With transition-state theory on r²SCAN+rVV10, we obtain for bis(ethylcyclopentadienyl)ruthenium adsorbed on a full inhibitor layer of butyltrihydroxysilane (bound by Si(nBu)(OH)3 → SiC4H11O3* + H*; 2.8 per nm²) on methyl-functionalized amorphous SiO2 (model of SiOCH) with 2.8 Si-CH3/nm² and 1.4 OH/nm² (1.45 nm² supercell) (remark: not checked against measurements; one patch of a glass that a learned potential made; the slab may have a lower form; with estimated vibrations) an Arrhenius E_des for intact molecular desorption at 250 °C of 0.68 eV, a log10 of the prefactor of molecular desorption in s⁻¹ at 250 °C of 18.2, a log10 of the first-order rate constant for molecular desorption in s⁻¹ at 150 °C of 10.1, a log10 of the first-order rate constant for molecular desorption in s⁻¹ at 250 °C of 11.7 and a log10 of the first-order rate constant for molecular desorption in s⁻¹ at 350 °C of 12.7.